compound  symmetry  functional  density of states within about 0.2 eV of the Fermi level [states/eV per atom]  mean Fermi velocity [10⁵ m/s]  energy relative to the P21/c structure [meV/atom]
TcO2  Fm-3m  optB86b-vdW  1.296  1.723  306.1